bare Ru(0001), reaction RuO4 → RuO4* (between the inhibitors) at a full inhibitor layer of butanoic acid (bound by nPrCOOH → C4H7O2* + ½ H2; 6.3 per nm²), less one molecule per cell,, 1.57 nm² cell, gas at 10 Pa; transition-state theory on optB88-vdW//r²SCAN+rVV10 (remark: not checked against measurements; from a constrained structure, not a true saddle; its electronic state is in doubt; the adsorbed precursor is ionized, so this holds only at about one per cell; the inhibitors move aside, over an unknown barrier; the top may be a constrained point on the way into the layer; with estimated vibrations); log10(net TOF / s⁻¹) at 150 °C, without competing reactions: 1.3; log10(net TOF / s⁻¹) at 250 °C, without competing reactions: 1.2; log10(net TOF / s⁻¹) at 350 °C, without competing reactions: 1.1
non-crystalline SiO2 with 4.1 surface OH groups per square nanometer, reaction O-H* + Mn(iPr-amd)2 → O-Mn(iPr-amd)* + HiPr-amd (Mn(iPr-amd)2 = bis(N,N'-diisopropylacetamidinato)manganese) at a full inhibitor layer of (dimethylamino)trimethylsilane (bound by SiMe3(NMe2) + H* → SiC3H9* + C2H7N; 2.8 per nm²), less one molecule per cell,, A = 1.45 nm², P = 10 Pa; transition-state theory on rev-vdW-DF2//r²SCAN+rVV10 (remark: not checked against measurements; crowded by its periodic images; one patch of a glass that a learned potential made; the slab has a lower form; with estimated vibrations); log10(net TOF / s⁻¹) at 150 °C, without competing reactions: -5.9; log10(net TOF / s⁻¹) at 250 °C, without competing reactions: -5.9; log10(net TOF / s⁻¹) at 350 °C, without competing reactions: -5.9
amorphous Al2O3 with 7.2 OH per nm², reaction [C8H18O3P]* + Mo(CO)6 → [C8H18O3P]Mo(CO)5* + CO at a full inhibitor layer of octylphosphonic acid (bound by OctPO3H2 → OctPO3H2*; 4.5 per nm²), less one molecule per cell,, 1.11 nm² cell, gas at 10 Pa; transition-state theory on r²SCAN+rVV10 (remark: not checked against measurements; one patch of a glass that a learned potential made; the reference layer relaxed to a lower form; the slab has a lower form; with estimated vibrations); log10(net TOF / s⁻¹) at 150 °C, without competing reactions: -14.4; log10(net TOF / s⁻¹) at 250 °C, without competing reactions: -11.7; log10(net TOF / s⁻¹) at 350 °C, without competing reactions: -9.8
bare TiN(100) slab, reaction [C5H7O2]* + RuCpEt(CO)2 → [C5H7O2]Ru(C5H5)Et(CO)* + CO (RuCpEt(CO)2 = dicarbonyl(cyclopentadienyl)(ethyl)ruthenium) at a full inhibitor layer of acetylacetone (enol) (bound by Hacac → C5H7O2* + ½ H2; 3.4 per nm²), less one molecule per cell,, A = 1.78 nm², P = 10 Pa; transition-state theory on rev-vdW-DF2//r²SCAN+rVV10 (remark: not checked against measurements; from a constrained structure, not a true saddle; its electronic state is in doubt; other bonds change too; the final products' energy is unknown; with estimated vibrations); log10(net TOF / s⁻¹) at 150 °C, without competing reactions: -37.4; log10(net TOF / s⁻¹) at 250 °C, without competing reactions: -30.6; log10(net TOF / s⁻¹) at 350 °C, without competing reactions: -26.0